{"compound": "Cd3PbTe4", "space_group": "R3m", "method": "SCAN+rVV10", "conduction-band effective mass [m₀]": 0.17}
{"compound": "AlGa2In3P6", "space_group": "Pm", "system": "sheared by +6.75% between the [010] and [100] axes", "method": "rSCAN", "remark": "doubtful", "conduction-band effective mass [m₀]": 0.20}
{"compound": "CuBaPS4", "space_group": "I-4", "method": "DFT-PBEsol", "conduction-band effective mass [m₀]": 1.42}
{"compound": "BiSn2LaO6", "space_group": "R-3", "method": "LAK", "conduction-band effective mass [m₀]": 0.82}
{"compound": "CaInAsS", "space_group": "R3m", "method": "hybrid DFT (HSE06)", "conduction-band effective mass [m₀]": 0.09}
{"compound": "C8H7NO2", "space_group": "P21", "method": "r²SCAN+D4", "remark": "doubtful", "conduction-band effective mass [m₀]": 3.97}
{"compound": "hexagonal LiO", "space_group": "P63/mmc", "system": "-0.75% uniaxial strain along [1-100]", "method": "DFT-PBEsol", "conduction-band effective mass [m₀]": 0.90}
{"compound": "TlRbLa2O4", "space_group": "P-6m2", "method": "DFT (r2SCAN)", "conduction-band effective mass [m₀]": 0.99}
{"compound": "C2N2S2Se", "space_group": "Pnma", "method": "r²SCAN+D4", "conduction-band effective mass [m₀]": 0.79}
{"compound": "AlGa3PAs3", "space_group": "P3m1", "method": "PBEsol+SOC", "conduction-band effective mass [m₀]": 0.12}
{"compound": "zircon-type scandium phosphate", "space_group": "I41/amd", "system": "+0.8% [100] uniaxial strain", "method": "DFT-PBEsol", "remark": "doubtful", "conduction-band effective mass [m₀]": 3.72}
{"compound": "nitrogen", "space_group": "P-1", "method": "r²SCAN+D3(BJ)", "conduction-band effective mass [m₀]": 1.31}